Q: What does r²SCAN give for rhombohedral TiBe3 (R-3m)?
A: The ρλ figure of merit along the worst transport axis is 18.0 ×10⁻¹⁶ Ω m² and the transport spin polarization is -12 %.

Q: What does r2SCAN shifted to the HSE06 gap give for orthorhombic KCuPu2S4 (Cmcm)?
A: The calculated energy difference ΔE (absorption onset minus band gap) is 0.03 eV, the direct absorption onset at α = 10 μm⁻¹ is 1.60 eV, the direct absorption coefficient at 589 nm is 11 per μm and the theoretical maximum power conversion efficiency of a 0.5 μm thick solar cell from direct absorption is 31.8 %.

Task: estimate the r²SCAN result for tetragonal Sr2PdCu4Ge3 (P-4m2).
Answer: per-atom electron population of the occupied Pd(4d) states 9.5, E_F-referenced center of mass of the occupied Pd 4d partial DOS -2.76 eV, per-atom electron population of the occupied Cu(3d) states 9.7, E_F-referenced center of mass of the occupied Cu 3d partial DOS -3.12 eV, per-atom electron population of the occupied Ge(4s) states 1.6 and E_F-referenced center of mass of the occupied Ge 4s partial DOS -8.52 eV

Q: What does r²SCAN give for tetragonal TiNbMnCo (P4mm)?
A: The electric field gradient V_zz at Co is -1.04 ×10²¹ V/m², the EFG asymmetry (Co) is 0.00, the Co quadrupolar coupling magnitude is 10.5 MHz and the position of the highest-frequency peak in the cobalt NQR spectrum is 2.26 MHz.

Task: estimate the r²SCAN result for tetragonal LaB2C2 (P4/mbm).
Answer: modulus of rigidity 120 GPa, elastic modulus 292 GPa, ν 0.21, density 5.27 g cm⁻³, bulk modulus (K) 156 GPa and universal anisotropy index A^U 0.71

Task: estimate the r2SCAN+rVV10 result for monoclinic C3H10NO5P (P21/c).
Answer: mean net atomic charge of C from Bader analysis 0.45 e, mean net atomic charge of H from Bader analysis 0.32 e, mean net atomic charge of P from Bader analysis 3.44 e, mean net atomic charge of O from Bader analysis -1.37 e and mean net atomic charge of N from Bader analysis -1.19 e

Q: What does r2SCAN+rVV10 give for the 119Sn Mössbauer effect in orthorhombic Ga2SnSe4 (Cccm)?
A: The isomer shift at Sn nuclei (CaSnO3 or SnO2 standard) is 3.98 mm/s, the Mössbauer quadrupole splitting of tin is -0.30 mm/s, the electric field gradient V_zz at Sn is 3.19 ×10²¹ V/m² and the EFG asymmetry (Sn) is 0.90.

Task: estimate the r²SCAN result for tetragonal Co2MoGa (P4/mmm).
Answer: real part ε_1 of the complex permittivity for 633 nm light 4.9 and imaginary part of the dielectric function at 633 nm 21

Task: estimate the r²SCAN result for tetragonal YbFeRhGe2 (I-4m2).
Answer: Ge quadrupolar coupling magnitude 27.0 MHz and position of the highest-frequency peak in the germanium NQR spectrum 4.26 MHz

Task: estimate the r2SCAN shifted to the HSE06 gap result for tetragonal CdTh(AsO4)2 (I-4m2).
Answer: n_⊥c (λ = 589 nm) 1.83 and index of refraction along c at a wavelength of 589 nm 1.91

Q: What does r2SCAN shifted to the HSE06 gap + spin-orbit coupling give for cubic CdZn3Te4 (P-43m)?
A: The refractive index n (λ → ∞) is 2.72, the high-frequency dielectric constant is 7.41, the RI at 589 nm is 3.04, the direct absorption onset at α = 1 μm⁻¹ is 1.84 eV, the calculated energy difference ΔE (absorption onset minus band gap) is 0.07 eV and the direct absorption onset at α = 10 μm⁻¹ is 3.03 eV.

Q: What does r²SCAN give for Ti3VS4 (P2/m)?
A: The calculated band-gap energy is 0.00 eV.